DFT results

crystal & case & functional & remark & equilibrium charge state for E_F = E_VBM of 4H-SiC [e] & q at E_F = E_CBM (4H-SiC) [e] \\
\hline
C dangling bond (backed by three Si, a C adatom over a second-layer C) with added OH near the interface of SiO2 on the polar faces of 4H-SiC & 0.4 Å into the a-SiO2 from interface 1, (0001) Si face of 4H-SiC in contact with SiO2 & r2SCAN & one site in one model; shallow levels aren't counted; a lower structure may be missing; the defect moves or rebonds away from this site; its depth differs with its charge & 2 & 0.00 \\